Cs₂Ba(CO₃)₂ (R3̄m) | r2SCAN+rVV10 | theoretical density: 4.40 g/cm^3 | formation energy ΔEcp relative to the most competing phases: 29 meV per atom | cohesive energy of the solid: 5.46 eV/atom